At the DD-RSH-CAM level, Sn2H2Cl4 (P21/c) (at 0.5 GPa) shows a calculated E$_{gap}$ of 5.65 eV.
At the MACE-MPA-0 (machine-learned potential) level, Be2HgZnS4 (Cm) shows a cell volume per atom of 18.7 Å³/atom.
At the MS2 level, InSbTe$_{2}$ (C2/m, #12) (remark: doubtful: it includes the strain energy of another functional's geometry) shows a heat of formation of -0.09 eV/atom.
According to SOGGA, Zr$_{2}$Mo$_{2}$CN$_{3}$ (Imm2, #44) (+0.5% strain applied along the [010] axis) has an average DOS within approximately ±0.2 eV of the Fermi level of 0.443 states/eV per atom.
At the GGA-PBEsol level, CaVIrGe$_{2}$ (I$\bar{4}$m2, #119) shows a crystal density of 8.075 g/cm3, an avg. NN distance r$_{NN}$ of 2.603 angstrom, a lattice parameter a of 4.043 angstrom, a cell parameter along the c axis of 10.78 angstrom and an average V-site bond length (4 nearest neighbors) of 2.472 angstrom.
At the SCAN level, Mg2HgMnTe4 (P3m1) (remark: not the ground state) shows a cell volume per atom of 33.2 Å³/atom.
At the PET-OMat-S (machine-learned potential) level, Mo$_{3}$Ir$_{2}$NiSi$_{3}$ (P3m1, #156) (remark: without LO-TO splitting) shows a highest Γ-point phonon frequency of 348 cm-1.
At the r²SCAN level, CrNiSi (Pnma, #62) (+−+− spin arrangement) shows a max. atomic spin moment m$_{s}$ of 3.035 Bohr magnetons.
According to GGA-PBEsol, Ag$_{9}$Li (P4/m, #83) has a cell volume per atom of 16.4 Å³/atom.
According to PET-MAD-S 1.6 (machine-learned potential), potassium hexafluorotantalate(V) (KTaF$_{6}$) (P4$_{2}$/mcm, #132) has a shear modulus (VRH average) of 3.34 GPa, a Young's modulus (Voigt–Reuss–Hill average) of 9.57 GPa, a C11 of 31.15 GPa, a C12 of 25.90 GPa, a C13 of 18.11 GPa and a C33 of 32.90 GPa.
At the PET-MAD-S 1.6 (machine-learned potential) level, SrAu4As4 (I4/m) shows a lowest Γ-point phonon frequency excluding acoustic modes (imaginary reported as negative) of 47.50 cm-1.
According to rev-vdW-DF2, MnAsS4 (C2/m) (spins parallel) has a calculated E$_{gap}$ of 0.00 eV.
According to rVV10, C$_{10}$H$_{4}$N$_{2}$S$_{2}$ (P$\bar{1}$, #2) (remark: doubtful) has an average electron effective mass of 2.06 m_e.
According to LDA, ScRhIn$_{5}$ (P4/mmm, #123) has an average DOS within approximately ±0.2 eV of the Fermi level of 0.350 states/eV per atom.
At the SevenNet-0 (machine-learned potential) level, ZrCoNiCu (Pmmm, #47) (using the TiCoNiCu cell parameters) shows a bulk elastic modulus of 310 GPa.
At the GGA-PBEsol level, ScIr2Al (Fm-3m) (on the lattice of ScIr2Cd) shows an average DOS within approximately ±0.2 eV of the Fermi level of 0.109 states/eV per atom, a shear modulus (VRH average) of 83.23 GPa, a Young's modulus (Voigt–Reuss–Hill average) of 207.7 GPa, a C11 of 243.8 GPa, a C12 of 83.57 GPa and a C44 of 85.38 GPa.
At the PET-OMat-S (machine-learned potential) level, Li3MgRu4Zn4 (Cm) shows a lowest Γ-point phonon frequency excluding acoustic modes (imaginary reported as negative) of 45.26 cm-1.
According to SG4, Sb$_{4}$Te$_{3}$ (R$\bar{3}$m, #166) has a cell volume per atom of 30.3 Å³/atom.
According to r²SCAN, Ca$_{2}$Ru$_{3}$O$_{8}$ (C2/m, #12) (remark: doubtful; without LO-TO splitting) has a highest Γ-point phonon frequency of 731 cm-1.
According to HSE, K2GeBr3Cl2I (Cm) has a calculated lowest direct band-gap energy E$_{dir}$ of 1.863 eV.
At the TASK level, PtCo$_{4}$ (I4/m, #87) shows a magnetic moment per atom of 1.61 Bohr magnetons per atom.
According to PET-OMat-S+D3(BJ) (machine-learned potential), C$_{12}$H$_{6}$Se$_{6}$ (C2/c, #15) (4 GPa) (remark: without LO-TO splitting) has a highest Γ-point phonon frequency of 3180 cm-1.
At the r²SCAN level, KNaAl$_{2}$Ge$_{2}$ (P4mm, #99) shows a lowest Γ-point phonon frequency excluding acoustic modes (imaginary reported as negative) of 67.36 cm-1.
According to PET-OMat-S (machine-learned potential), TiNb2CrN4 (R3m) has a C44 of 152.6 GPa, a Hill-averaged Poisson ratio of 0.317, a v$_{L}$ (polycrystal) of 7.872 km/s, an isotropic aggregate V$_{S}$ of 4.072 km/s and an elastic-constant Debye temperature T$_{D}$ of 628.3 K.